DFT results

Within DFT (PBEsol), the step edge parallel to [011] between (100) terraces of cubic nickel (space group Fm3̄m) (unreconstructed, one layer high, from the vicinal (11 -1 1) surface with terraces 13.5 Å wide) is found to have an E_step(unrelaxed) − E_step(relaxed) per step period of 37 meV, a total coordination deficit per step period relative to the terraces (r_cut = 2.94 Å) of 1, a repeat distance along the step of 2.45 Å and a step height of 1.73 Å.
The reaction CH3* + H* → CH4(g) (recombinative desorption) at two top atoms that face each other across a trough (In-CH3 and P-H) on InP (110) surface, otherwise clean (1.47 nm² cell) was studied in transition-state theory on HSE06-D3(BJ)//r²SCAN+rVV10 (remark: r2SCAN+rVV10 missed its lab check on barriers), where its log10 of the rate constant in s⁻¹ at 400 °C equals 4.1, its log10 of the rate constant in s⁻¹ at 550 °C equals 5.6 and its log10 of the rate constant in s⁻¹ at 700 °C equals 6.6.
Within ωB97X-D3(BJ), the gas-phase abstraction Cu(P(CH3)3)Cp + H → Cu(P(CH2)(CH3)2)Cp + H2 is found to have a q_Hirshfeld(Cu) in product 1 of 0.28 e, a length of the hydrogen–hydrogen bond formed in the second reaction product of 0.76 Å and a Mayer bond order between the two newly bonded H atoms of the second product of 1.00.
Within transition-state theory with Eckart tunneling on PW6B95-D3(BJ)//ωB97X-D3(BJ), the homogeneous gas-phase protolytic reaction between TaF₅ and CH₃CH₂OH producing Ta(CH₃CH₂O)F₄ and HF (remark: the same calculation in ωB97M-V missed its lab check on rates; overstated, as the saddle lies below the reactants) is found to have a base-10 logarithm of the limiting high-pressure rate constant k∞ in cm³ molecule⁻¹ s⁻¹ at 100 °C of -13.5, a base-10 logarithm of the limiting high-pressure rate constant k∞ in cm³ molecule⁻¹ s⁻¹ at 200 °C of -13.7, a base-10 logarithm of the limiting high-pressure rate constant k∞ in cm³ molecule⁻¹ s⁻¹ at 300 °C of -13.9 and a base-10 logarithm of the limiting high-pressure rate constant k∞ in cm³ molecule⁻¹ s⁻¹ at 400 °C of -13.9.
the reaction Ir(EtCp)(CO)2* → Ir(cyclo[C(CHCH3)CHCHCHCH])(CO)2* + H* on Ir(111) precovered with 5.6 CO per nm² (1.61 nm² cell) was studied in optB88-vdW//rev-vdW-DF2 (remark: the same calculation in rev-vdW-DF2 missed its lab check on clean surfaces' barriers; any barrier to entering the layer is left out), where its Ea,app (from the gas-phase reactant) equals -1.87 eV.
The band of the torsion of OH bonded to Si (mixed with the bend of OH bonded to Hf; one mode per cell) at the reacting site after the step O-Hf(C5H5)(NMe2)(OH)* + H2O → O-Hf(C5H5)(OH)2* + HNMe2 (earlier: HfCp(NMe2)3 binds at O-H and loses NMe2 as HNMe2, then H2O replaces the grafted group's NMe2 with OH, releasing HNMe2) on α-cristobalite SiO₂(101) surface with 4.9 single silanol groups per nm² (1.6 nm² cell) was studied in DFT (PBEsol) (remark: not checked against measurements; the product may have lower forms; rough, from few k-points), where its in-plane infrared intensity Ix + Iy per cell equals 200 km/mol.
Within r²SCAN+rVV10 on rev-vdW-DF2 geometries, an ordered monolayer of the carboxylic acid C12H25NO2 (R-COOH → RCOO* + ½ H2, R = 11-aminoundecyl) on bare Cu(100) (remark: this kind of calculation missed its lab check) is found to have a coverage Γ of lowest E per molecule (tested at 3.94, 4.51 and 5.26) of 5.26 molecules/nm².
the reaction Hf(N(CH3)2)3Cp(NH)* → Hf(N(CH3)2)3(Cp)* + NH* on Hf/N-terminated HfN(100) was studied in harmonic transition-state theory on r²SCAN+rVV10//rev-vdW-DF2 (remark: the same calculation in rev-vdW-DF2 missed its lab check on barriers; a much lower path may exist), where its log10(k1/s⁻¹), forward step, T = 200 °C equals -23.6, its log10(k1/s⁻¹), forward step, T = 300 °C equals -17.2, its log10(k1/s⁻¹), forward step, T = 400 °C equals -12.7 and its log10 of the site-normalized backward rate constant in s⁻¹ at unit coverages, 300 °C equals 0.9.
The reaction N-Ta(NH2)(NMe2)3* + NH3 → N-Ta(NH2)2(NMe2)2* + HNMe2 (co-reactant's ligand exchange; following N-H* + Ta(NMe2)5 → N-Ta(NMe2)4* + HNMe2 and then N-Ta(NMe2)4* + NH3 → N-Ta(NH2)(NMe2)3* + HNMe2; the grafted Ta is bonded to one NH of the surface) on β-phase Si₃N₄(0001) at coverages of 6.0 NH₂ nm⁻² and 6.0 NH nm⁻² (1.50 nm² cell) was studied in transition-state theory on HSE06-D3(BJ)//r²SCAN+rVV10 (remark: r2SCAN+rVV10 missed its lab check on barriers), where its log10 reaction rate (s⁻¹ per free site, from the gas, 1 Torr, 100 °C) equals -3.8, its log10 reaction rate (s⁻¹ per free site, from the gas, 1 Torr, 200 °C) equals -2.6, its log10 reaction rate (s⁻¹ per free site, from the gas, 1 Torr, 300 °C) equals -1.8, its log10 reaction rate (s⁻¹ per free site, from the gas, 1 Torr, 400 °C) equals -1.3, its log10(kf/s⁻¹) at 100 °C starting from the adsorbed pre-reaction complex equals 3.3 and its log10(kf/s⁻¹) at 200 °C starting from the adsorbed pre-reaction complex equals 5.3.
An O atom (neighbours Ga at 1.80 Å (which has 4 O), Ga at 1.92 Å (4 O), In at 2.21 Å (6 O); 3.4 Å from the defect) at an O vacancy holding one H (charge +1; as H on metal; the missing O was bonded to 1 In and 2 Ga; nearest metals Ga at 1.6 Å, In at 2.5 Å, Ga at 2.8 Å, Ga at 2.8 Å and In at 3.2 Å) in amorphous In-Ga-Zn oxide (In:Ga:Zn = 2:3:1) was studied in r2SCAN meta-GGA (remark: not checked against measurements; a learned potential made the glass; includes a lasting rearrangement of the glass; without the cell's charged background, about 0.2 eV higher per unit of positive charge; with the core hole its sign may differ), where its initial-state O 1s core-level binding energy shift relative to the O average in the defect-free film equals -0.06 eV and its change in the atom's initial-state O 1s binding energy on introducing the defect equals 0.46 eV.
Within HSE06 hybrid DFT, Al on Zr's site next to F on O's site in HfZrO4 (space group Pc) (polar orthorhombic phase, Hf and Zr in alternate (001) planes, charge -1, spin 1/2, on the O site with 1 Hf and 2 Zr at a mean 2.11 Å, about C1 symmetry, nucleus: Al with 5 O at 1.90 to 1.98 Å and 1 F at 1.93 Å, part of the defect, 3.95 Å from the atom with the most spin) is found to have a ²⁷Al CQ of 4.40 MHz, a quadrupolar asymmetry parameter ηQ of 0.62 and a Voronoi spin population of the atom of 0.000 electrons.
Within r2SCAN meta-GGA, interstitial sulfur (Sᵢ) diffusion in trigonal ditantalum nitride (space group P3̄1m) (at rest S takes a site of N and pushes that atom out, at the highest saddle for diffusion within the (001) plane, S next to 6 Ta and 2 N, host Ta displaced off the lattice sites) is found to have a minimum S-Ta distance of 2.21 Å, a minimum S-N distance of 2.75 Å, a distance from S to the nearest ideal Ta lattice site (vacant) of 1.50 Å and a S jump distance of 3.05 Å.
Al(C2H5)2(dmap) adsorbed on Al/Cu-terminated θ-CuAl2(101) (dmap: 1-dimethylamino-2-propoxide) was studied in rev-vdW-DF2, where its d(Al_ads–Cu_surf), shortest equals 2.54 Å, its shortest adsorbate-surface Al-Al bond length equals 2.96 Å, its d(O_ads–Al_surf), shortest equals 1.87 Å, its d(N_ads–Al_surf), shortest equals 2.17 Å, its longest aluminum-carbon bond length in the adsorbate equals 2.00 Å and its longest C–C bond in the adsorbed species equals 1.54 Å.
the aqueous cleavage of the Ge-Si bond of GeH2(OH)-SiH3 (a cluster model of SiGe) by water (helped by H3PO4) (3 further explicit waters, etchant at 1 mol/L, direct path with no adduct) was studied in ωB97M-V/SMD//B3LYP-D4 (remark: this method missed its lab check), where its E_elec(RC) rel. to isolated reactants equals -36.4 kJ mol⁻¹, its electronic energy of the first transition state relative to the separated reactants (Ge-O forms, Ge-Si breaks and H transfer) equals 122.4 kJ/mol, its intermediate's electronic energy (after bond scission and attachment of a new group to the center) referenced to the reactants at infinite separation equals 108.6 kJ mol⁻¹, its electronic energy of the second saddle point (3 H transferred) relative to the separated-reactant asymptote equals 116.2 kJ mol⁻¹ and its electronic energy of the product complex relative to the isolated reactants equals -57.2 kJ mol⁻¹.
Within optB88-vdW//rev-vdW-DF2, SiH₂Cl₂(ads) → SiHCl₂(ads) + H(ads) on Si-terminated CoSi₂(111) at a Cp precoverage of 4.0 nm⁻² (1.49 nm² cell) (remark: the same calculation in rev-vdW-DF2 missed its lab check on clean surfaces' barriers; the layer has a lower arrangement that the search missed; the layer rearranges into a higher form than its reference, and a lower one may exist) is found to have an activation energy from the adsorbed reactant of 1.06 eV and an Ea,app (from the gas-phase reactant) of 0.48 eV.
An O atom (bonded to 3 In and 1 Ga; 3.09 Å from the defect) at an O vacancy (charge 0; the missing O was bonded to 2 In and 1 Ga; nearest metals In at 1.6 Å, Ga at 1.6 Å, In at 2.3 Å, In at 3.2 Å and Ga at 3.5 Å) in In-Ga-O in the amorphous phase (In:Ga at. ratio 3:1) was studied in r2SCAN meta-GGA (remark: not checked against measurements; a learned potential made the glass; with the core hole its sign may differ), where its initial-state O 1s core-level binding energy shift relative to the O average in the defect-free film equals 0.37 eV and its change in the atom's initial-state O 1s binding energy on introducing the defect equals -0.09 eV.